Calculations on the point defect Rh_i in baddeleyite-type HfO2 (charge 0, spin 1/2, about C1 symmetry, nucleus: Rh with 5 O at 2.11 to 2.44 Å and 2 Hf at 2.46 to 2.52 Å, part of the defect and with the most spin) with hybrid DFT (HSE06) (remark: transition-metal guests' couplings missed their lab check; this charge is never the stable one; the orbital term is left out, and may be large) yield an isotropic ¹⁰³Rh hyperfine coupling a of 110 MHz and an axial ¹⁰³Rh hyperfine coupling b (A∥ = a + 2b) of 24.6 MHz.
With r²SCAN on r²SCAN+rVV10 geometries, we obtain for the reaction Si-H + NH3 → Si-NH2 + H2 of one molecule with one Si-H bond in hydrogenated amorphous silicon, with 10% H (modelled as H12Si108) (at one 1.5 Å bond picked as typical, with the attacked Si bonded to H at 1.50, Si at 2.33, Si at 2.35 and Si at 2.48 Å, and the leaving H to 1 Si) (remark: barely checked against measurements; a learned potential made the glass; other bonds change too; probably about 0.2 eV too low, to judge by coupled cluster on molecules; the highest of 2 saddles; the molecule is no longer intact at the start) an activation barrier (from the molecule's lowest state beside the bond) of 0.50 eV.
Calculations on an isolated Pt adatom on Cu(110) under 3% biaxial tensile strain with RPBE (remark: not checked against measurements; the adatom is metastable, as it's lower once it enters or rearranges the surface) yield a hopping diffusion barrier in the easiest direction of 0.426 eV, a hopping diffusion barrier in the second easiest direction of 1.554 eV and a barrier for exchange with a surface atom of 0.343 eV.
Calculations on Ca on Al's site in wurtzite AlN (space group P63mc) (charge 0, spin 1/2, about Cs symmetry, nucleus: Al with 4 N at 1.88 to 1.90 Å, 3.27 Å from the atom with the most spin) with PBEsol on HSE06 geometries (remark: the isotropic part lacks core polarization) yield an isotropic ²⁷Al hyperfine coupling a of -0.58 MHz and an axial ²⁷Al hyperfine coupling b (A∥ = a + 2b) of 0.51 MHz.
Calculations on the Al primary knock-on atom (PKA) in Al1 F3 (α-AlF3, 6 F neighbours, 176-atom supercell at 0 K, PKA direction ≈3° from [11-20], 38° from the closest bond direction, impact parameter 0.2 Å with the Al atom 4.8 Å ahead, single trajectory at E_PKA = 61.6 eV) with r²SCAN molecular dynamics yield a kinetic energy of the struck atom (at 406.91 fs) of 0.14 eV and a kinetic energy of the struck atom (at 607.14 fs) of 0.04 eV.
Calculations on Zr on Si's site next to Zr on Si's site in alpha-quartz SiO2 (space group P3221) (charge +1, spin 1/2, about C1 symmetry, nucleus: O with 2 Zr at 2.10 to 2.17 Å, with the most spin) with PBEsol on HSE06 geometries yield an isotropic ¹⁷O hyperfine coupling a of -21.5 MHz, an axial ¹⁷O hyperfine coupling b (A∥ = a + 2b) of -105 MHz, a quadrupole coupling eQVzz/h of ¹⁷O of -11.9 MHz and a net spin on the atom (in its Voronoi cell) of 0.735 electrons.
Calculations on monolayer MgCl2 on monolayer SnS2 in antiparallel AbC AcB stacking (stacking order: bottom → top, anions: uppercase, in-plane lattices: strained to match) with rev-vdW-DF2 with spin-orbit coupling (remark: not checked against measurements) yield a valence band maximum relative to the vacuum above (at 0.28 of the way from Γ to M) of -6.806 eV, a share of the valence band maximum on layer 1 from the bottom of 100 %, a share of the valence band maximum on layer 2 from the bottom of 0.00 %, a conduction band minimum relative to the vacuum above (at M) of -5.318 eV, a share of the conduction band minimum on layer 1 from the bottom of 99 % and a share of the conduction band minimum on layer 2 from the bottom of 1 %.
Calculations on WF6* dissociation to WF5* + F* over Si-precovered, Si-terminated tetragonal WSi2(112) (14.5 adatoms/nm²) (slab area 1.24 × 10⁻¹⁴ cm² per cell) with RPBE//rev-vdW-DF2 (remark: the search may have missed a lower arrangement of the layer; the saddle is mainly another motion than the bond's breaking) yield an energy of the transition state relative to the gas-phase reactant of 0.35 eV.
With DFT-PBEsol, we obtain for Si-site Sn at the (011) twin boundary in NiSi (MnP structure type) (solute coverage of one atom per 0.66 nm²) (remark: not checked against measurements) a segregation energy from a substitutional site in bulk NiSi (negative if bound) (most stable site) of -0.12 eV.
With HSE06 on r²SCAN+rVV10 geometries, we obtain for polar orthorhombic (Pca21) Hf0.5Zr0.5O2 with N on 3.12% of the anion sites and compensating vacancies on 1.56% of the O sites ((111) film at +2% biaxial strain, one quasi-random Hf16Zr16O61N2 cell, uniform polarization reversal with oxygen crossing the cation planes, through Pbcm) a theoretical band gap (at the transition state) of 4.10 eV.
Calculations on Ga diffusion in bulk hcp Ru with DFT-PBEsol (remark: the same calculation in r2SCAN missed its lab check) yield a migration barrier of the pair of substitutional Ga and a vacancy on Ru sites of 2.24 eV.
Calculations on an O atom (neighbours Ga at 1.87 Å (which has 4 O), Ga at 1.95 Å (4 O), Ga at 1.97 Å (5 O), In at 2.44 Å (6 O)) in amorphous In-Ga oxide (In:Ga = 2:1) (defect-free, quenched sample 7, 1 eV broadening, energy scale calibrated to ZnO's measured peak) with r²SCAN with half a core hole (remark: such values missed their lab check; a learned potential made the glass) yield an onset of the O K-edge absorption (where the cross-section reaches 0.25 Mb) of 532.92 eV, a centroid of the O K-edge absorption (over 528 to 548 eV) of 539.24 eV, a peak energy of the O K-edge absorption (1st of 3 peaks) of 535.3 eV, a peak energy of the O K-edge absorption (2nd of 3 peaks) of 538.8 eV and a peak energy of the O K-edge absorption (3rd of 3 peaks) of 540.3 eV.
Calculations on the homogeneous gas-phase protolytic reaction between SiH2Cl2 and CH3CH2OH producing SiHCl2OCH2CH3 and H2 with CCSD(T)//ωB97X-D3(BJ) yield a reaction enthalpy at 298 K of -111.0 kJ/mol.
Calculations on the reaction Al-O + NH3 → Al-NH2 + H-O of one molecule with one Al-O bond in a-Al2SiO5 (breaking one 1.7 Å bond, chosen for its low saddle-point energy, between an attacked Al with 4 O ligands and a leaving O linking 2 Al at an angle of 126°) with PBE0-D3(BJ) on r²SCAN+rVV10 geometries (remark: barely checked against measurements; a learned potential made the glass; other bonds change too; probably about 0.2 eV too low, to judge by coupled cluster on molecules; the search is unsure in glasses with a metal; the attacked bond doesn't fully break) yield a transition-state energy (relative to the free gas and the empty glass) of -0.14 eV.
Calculations on a nearest-neighbor N_C–O_C pair in diamond (C) (charge 0, spin 1/2, about Cs symmetry, nucleus: C with 3 C at 1.47 to 1.49 Å, with the most spin) with hybrid DFT (HSE06) yield a principal ¹³C hyperfine value (smallest in size) of 99.0 MHz, a principal ¹³C hyperfine value (middle in size) of 99.1 MHz, a principal ¹³C hyperfine value (largest in size) of 331 MHz and a core-polarization part of the isotropic ¹³C hyperfine coupling of -92.7 MHz.
Calculations on the point defect Os_Ga in Ga1 In1 O4 Zn1 (space group P2/m) (Ga and Zn ordered in rows, charge 0, spin 3/2, about Cs symmetry, nucleus: Os with 5 O at 1.95 to 2.22 Å, part of the defect and with the most spin) with DD-PBE0 on HSE06 geometries (remark: transition-metal guests' couplings missed their lab check; much of the isotropic part may be the PAW potential's error; the PAW potential made test molecules' isotropic parts too large; the orbital term is left out, and may be large; the isotropic part lacks core polarization) yield an isotropic ¹⁸⁹Os hyperfine coupling a of -37.6 MHz.
Calculations on an O vacancy near the interface of a-Al2O3 on ML WSe2 (d_int = 1.7 Å (in a-Al2O3, from interface #1)) with r²SCAN+rVV10 (remark: one site in one model; one charge is only metastable; the same calculation in HSE06 missed its lab check) yield a transition level above valence band of monolayer WSe2 (+1/0) of -0.11 eV.
With DFT (r2SCAN), we obtain for Co in fcc Ir (at the Σ5 (001) twist GB) (occupying Ir lattice sites, 1.35 solutes per nm²) (remark: the functionals differ on the solute's moment) a magnetic moment of the Co solute of 1.90 μB.
Calculations on a Zn atom (bonded to 4 O; to 5 O without the defect; 2.35 Å from the defect) at an O vacancy (charge +2; the missing O was bonded to 4 In and 1 Zn; nearest metals In at 2.3 Å, In at 2.3 Å, Zn at 2.4 Å, In at 2.4 Å and In at 2.5 Å) in amorphous indium-zinc oxide (2:1 In:Zn) with DFT (r2SCAN) (remark: not checked against measurements; a learned potential made the glass; without the cell's charged background, about 0.2 eV higher per unit of positive charge; with the core hole its sign may differ) yield an initial-state Zn 1s binding-energy shift (relative to its element's mean in the defect-free film) of 0.57 eV and an initial-state Zn 1s binding-energy shift (relative to the same atom without the defect) of 0.48 eV.
Calculations on an O atom (bonded to 2 Ga and 1 Zn at 1.81 to 1.92 Å) in amorphous Ga-Zn oxide (Ga:Zn = 5:1) (defect-free, quenched sample 7) with HSE06 on r²SCAN geometries (remark: such values missed their lab check; a learned potential made the glass) yield a quadrupole coupling C_Q of ¹⁷O of 7.00 MHz.
Calculations on a surface Al atom (bonded to 5 O, and to O of the adsorbate; 1.9 Å below the adsorbate-free surface's top heavy atom) beside intact adsorbed Hf(OEt)4 on amorphous Al2O3 with 7.2 OH groups/nm² (surface coverage 0.45 nm⁻²) with r²SCAN+rVV10 (remark: one small patch, and a learned potential made the glass; the surface is metastable, as it has a lower form; a bond of the surface opens) yield a shortest bond length Al-O of 1.83 Å, a longest bond length Al-O of 2.22 Å and a bond length Al-O (to the adsorbate) of 1.84 Å.
Calculations on vacancy-mediated Ni diffusion in B2 Ta1 (space group P6/mmm) (occupying the Ta lattice site, associated with a missing Ta atom) with DFT (r2SCAN) yield a Bader charge of Ni (in the lowest state) of 0.26 e, a magnetic moment of Ni (in the lowest state) of 0 μB, a relaxation volume (in the lowest state) of -4.9 Å³ and a shortest Ni-B distance (in the lowest state) of 2.05 Å.
Calculations on InAlP2 (P-4m2) with S on 3.12% of the P sites (6.8×10²⁰ cm⁻³) (ordered alloy, periodic array of neutral dopants, at the undoped r2SCAN lattice, no spin-orbit coupling) with LAK on r²SCAN geometries (remark: the same calculation in HSE06 missed its lab check) yield an optical effective mass along c (undoped host with as many electrons in rigid bands) of 0.363 m_e and an optical effective mass perpendicular to c (undoped host with as many electrons in rigid bands) of 0.534 m_e.
Calculations on an O atom (of a hydroxyl; neighbours Ga at 1.90 Å (which has 3 O), Ga at 1.94 Å (5 O); H at 0.973 Å; 0.97 Å from the defect) at interstitial H (charge -1; as a hydroxyl; nearest metals Ga at 2.5 Å, Ga at 2.6 Å, In at 2.8 Å, In at 3.0 Å and In at 3.1 Å) in amorphous In-Ga oxide (In:Ga = 1:2) with r²SCAN ΔSCF (remark: a learned potential made the glass; metals trap two of the electrons, and in HSE06 such forms are almost never as stable as charge +1; includes a lasting rearrangement of the glass; without the cell's charged background, about 0.2 eV higher per unit of positive charge) yield a core-level O 1s binding-energy shift (relative to its element's mean in the defect-free film) of 1.18 eV.